Computed values

Within G₀W₀@r²SCAN, hexagonal HgSnSr [No. 186] is found to have a narrowing of the bands at the Fermi level by G0W0 from r2SCAN of -3 %, an occupied bandwidth by G0W0 from r2SCAN of 6.23 eV and a quasiparticle weight Z at the Fermi level by G0W0 from r2SCAN of 0.736.

Within Boltzmann equation in r²SCAN, wurtzite-derived Mg2N3Sb [No. 36] is found to have a share of the lattice thermal conductivity that is tunnelling between modes at 300 K by the Boltzmann equation in r2SCAN of 0.36 %, a ratio of the best direction's lattice thermal conductivity to the worst's at 300 K by the Boltzmann equation in r2SCAN of 1.25, a lattice thermal conductivity in its worst direction at 300 K by the Boltzmann equation in r2SCAN of 38.36 W/(m K), a mean width of the phonons, as a share of their frequency, at 300 K by the Boltzmann equation in r2SCAN of 0.48 %, a mean lattice thermal conductivity at 300 K by the Boltzmann equation in r2SCAN of 41.72 W/(m K) and a mean lattice thermal conductivity in r2SCAN at 300 K in grains of 20 nm of 7.4 W/(m K).

Within DFT-r2SCAN, monoclinic Ga2Se3 is found to have a net magnetic moment of 0.00 μB per atom.

Within DFT-r2SCAN, orthorhombic Au3K2 [No. 71] is found to have a bulk modulus of 40 GPa.